Relaxed structures from a DFT study of F on C's site next to Si on C's site in SiC (P63mc); 4H polytype, on the C site with 4 Si at 1.89 Å

They can include metastable forms, forms that only their symmetry keeps from distorting, and reference structures, such as a clean host or a free molecule. Many lattices were held, and may come from another functional. Learned potentials proposed many of the starting structures, and made any amorphous part.

A supercell with the defect (78 C, 1 F and 81 Si atoms, charge +3), relaxed in r2SCAN:
160
Lattice="-6.1558 10.6622 0 7.6948 -2.6655 -10.0772 -12.3116 -5.3311 0" pbc="T T T"
Si -3.064 -5.338 -10.056
Si 0.009 -5.324 -10.069
Si -4.631 -2.673 -10.07
Si 1.557 -2.669 -10.071
Si 0.028 -0.01 -10.054
Si 6.142 -0.01 -10.065
Si -1.534 2.679 -10.069
Si -1.489 -2.678 -10.019
Si -6.193 0.001 -10.021
Si -3.06 0.016 -10.05
Si -4.612 2.697 -10.049
Si 4.586 2.658 -10.044
C -6.169 -5.327 -8.184
C -3.062 -5.325 -8.179
C -7.706 -2.669 -8.169
C -4.616 -2.664 -8.187
C -1.526 -2.668 -8.158
C 1.539 -2.666 -8.185
C 4.594 -2.655 -8.223
C -9.219 -0.005 -8.217
C -6.155 0.01 -8.16
C -3.078 0.008 -8.184
C 0.002 -0.001 -8.181
C 3.073 -0.001 -8.191
C -10.761 2.673 -8.182
C -7.68 2.671 -8.192
C -4.615 2.668 -8.179
C -1.54 2.653 -8.202
C 1.537 2.652 -8.21
C -6.155 5.332 -8.185
C -3.09 5.336 -8.209
C -0.003 5.321 -8.209
Si -0.04 7.117 -7.67
Si -4.617 -6.175 -7.61
Si -6.161 -3.549 -7.555
Si -7.692 -0.894 -7.551
Si 1.539 -0.891 -7.553
Si 4.602 -0.886 -7.569
Si -9.195 1.756 -7.618
Si 0.001 1.777 -7.56
Si 3.07 1.77 -7.555
Si -7.685 4.446 -7.554
Si -4.618 4.448 -7.554
Si -1.572 4.425 -7.609
Si 1.564 4.421 -7.617
Si -3.086 7.106 -7.569
Si 0.009 -3.557 -7.542
Si -3.074 -3.548 -7.549
Si -4.614 -0.89 -7.549
Si -1.534 -0.886 -7.547
Si -6.148 1.783 -7.542
Si -3.077 1.78 -7.548
C -12.349 1.809 -5.771
C -7.707 -6.216 -5.671
C -9.236 -3.556 -5.664
C -6.156 -3.559 -5.66
C -3.08 -3.561 -5.657
C -10.731 -0.912 -5.74
C -7.69 -0.886 -5.66
C -4.614 -0.895 -5.661
C -1.541 -0.888 -5.66
C 1.534 -0.888 -5.661
C -9.214 1.766 -5.682
C -6.154 1.78 -5.654
C -3.079 1.773 -5.66
C -0.001 1.78 -5.665
C -7.694 4.44 -5.662
C -4.621 4.444 -5.663
C -1.582 4.422 -5.735
C -10.776 4.465 -5.676
C -6.156 7.105 -5.655
C -3.081 7.11 -5.667
Si -10.777 2.665 -5.578
Si 0.001 5.31 -5.362
Si -6.182 -5.331 -5.061
Si -9.23 -0.016 -5.058
Si -1.566 8.016 -5.07
Si -7.697 -2.667 -5.048
Si -4.616 -2.67 -5.037
Si -1.538 -2.665 -5.042
Si -6.144 -0.001 -5.039
Si -3.077 -0.004 -5.038
Si -0.004 0.001 -5.04
Si 3.063 0.006 -5.046
Si -7.675 2.678 -5.044
Si -4.608 2.669 -5.037
Si -1.54 2.661 -5.046
Si 1.539 2.656 -5.048
Si -9.217 5.333 -5.049
Si -6.154 5.333 -5.039
Si -3.087 5.335 -5.047
Si -4.625 8 -5.042
C -9.242 -5.319 -3.155
C -10.735 -2.704 -3.151
C -7.68 -2.662 -3.157
C -4.618 -2.684 -3.15
C -9.132 -0.006 -3.154
C -6.118 -0.006 -3.155
C -3.078 -0.017 -3.153
Si -12.34 0.092 -3.221
C -13.915 2.722 -3.162
C -7.67 2.655 -3.151
C -4.603 2.663 -3.152
C -12.308 5.327 -3.162
C -9.251 5.316 -3.157
C -6.188 5.325 -3.153
C -7.705 7.994 -3.155
C -4.64 7.996 -3.151
C -0.003 0 -3.15
C -1.557 2.637 -3.15
C -3.159 5.335 -3.15
F -10.453 2.68 -2.98
Si -10.769 -4.457 -2.522
Si -7.726 -4.412 -2.513
Si -9.213 -1.805 -2.502
Si -6.139 -1.778 -2.518
Si -3.084 -1.785 -2.524
Si -7.614 0.875 -2.5
Si -4.595 0.886 -2.523
Si -1.552 0.866 -2.523
Si -15.465 3.602 -2.515
Si -6.118 3.556 -2.516
Si -3.078 3.557 -2.508
Si -10.772 6.221 -2.502
Si -7.694 6.234 -2.521
Si -4.673 6.216 -2.52
Si -6.173 8.89 -2.523
Si -12.292 -1.964 -2.437
Si -14.095 1.009 -2.401
Si -12.644 3.734 -2.381
Si -9.025 3.651 -2.438
Si -10.536 0.793 -2.343
C -10.765 -4.44 -0.624
C -12.308 -1.808 -0.569
C -9.228 -1.773 -0.613
C -6.155 -1.775 -0.629
C -7.676 0.887 -0.613
C -4.615 0.893 -0.634
C -1.539 0.885 -0.624
C -6.151 3.55 -0.63
C -15.394 3.563 -0.627
C -12.324 3.553 -0.606
C -9.216 3.557 -0.617
C -3.075 3.559 -0.616
C -13.847 6.224 -0.624
C -10.772 6.215 -0.621
C -7.699 6.217 -0.634
C -4.629 6.218 -0.628
C -9.238 8.882 -0.634
C -6.159 8.888 -0.628
C -13.892 0.911 -0.55
C -10.718 0.902 -0.545
Si -3.089 0.001 -0.027
Si 0.005 0.005 -0.022
Si -4.614 2.663 0
Si -15.387 5.339 0
Si -6.161 5.323 -0.009
Si -10.776 8.005 -0.01
Si -7.701 7.995 -0.023
Si -4.624 7.993 -0.02
